Calculated properties

We ran DFT-PBEsol on a neutral Si monovacancy (3-fold site) in hexagonal Zr2Ru12Si7 (space group P-6) (simulation box of 42 atoms) and found that its density of states within about 0.4 eV of the Fermi energy is 0.801 states/eV per atom.
When a neutral Au vacancy in NaAuGe (space group Imm2) (24-atom cell) is calculated with HSE12, the density of states within about 0.4 eV of the Fermi energy is 0.217 states/eV per atom.